{"compound": "Ta₂Sr₃Li₆O₁₁", "space_group": "Pmma", "method": "r2SCAN", "strongest infrared line [cm-1]": 309, "strongest infrared line's intensity [km/mol]": 1443, "total infrared intensity [km/mol]": 15322, "highest polar longitudinal frequency [cm-1]": 825}